DFT results

| crystal | symmetry | system | functional | remark | result |
|---|---|---|---|---|---|
| amorphous SiO2 with 4.1 OH per nm² | - | reaction O-H* + HfI4 → O-HfI3* + HI at a full inhibitor layer of acetic acid (bound by AcOH + OH* → C2H3O2* + H2O; 3.4 per nm²), 1.45 nm² cell, gas at 10 Pa | transition-state theory on ωB97M-V//r2SCAN+rVV10 | not checked against measurements; one patch of a glass that a learned potential made; the slab has a lower form; with estimated vibrations | activation energy from the local Arrhenius slope for gaseous product desorption at 250 °C 0.45 eV; 250 °C desorption rate constant of the gaseous product, as log10(k/s⁻¹) 10.9 |
| a free-standing (100) film of 8 cation layers cut from non-polar orthorhombic (Pbcn) Hf0.5Zr0.5O2 | - | indexed on a 4.9 × 5.7 × 5.2 Å cell, Hf and Zr in alternate planes, bare | r2SCAN+rVV10 | not checked against measurements; the k-mesh can miss a band edge | ionisation energy I (mean of top and bottom faces) 7.59 eV; EA (average of both surfaces) 3.02 eV; computed bandgap (counting any surface states) 4.6 eV |
| Au4Sc | I4/m | cell and coordinates from the r²SCAN meta-GGA | r2SCAN + Boltzmann transport with a constant mean free path | not checked against measurements | orbital MR (B ⊥ I, Bλ = 100 T nm, three-axis average) 1.2 %; orbital MR (B ⊥ I, Bλ = 1000 T nm, three-axis average) 30 %; longitudinal orbital magnetoresistance Δρ/ρ at Bℓ = 100 T nm, averaged over three axes 0.78 %; longitudinal orbital magnetoresistance Δρ/ρ at Bℓ = 1000 T nm, averaged over three axes 19 % |
| oxygen vacancy complexed with nitrogen in the vicinity of the interface of amorphous Al2O3 with bixbyite-type In2O3(001) | - | site in bixbyite In2O3, depth 0.0 Å, origin at interface 1 | DFT-r2SCAN | one site in one model; includes a wider rearrangement of the stack; not checked against measurements | binding energy Eb referenced to an isolated N atom, positive for a bound state, with the defect charge unchanged at +2 2.75 eV; binding energy Eb referenced to an isolated N atom, positive for a bound state, with the defect charge unchanged at +1 3.46 eV; nitrogen binding energy relative to the gas-phase atom (Fermi level at the valence-band maximum of In2O3 in the bixbyite structure, positive if favourable) 3.51 eV |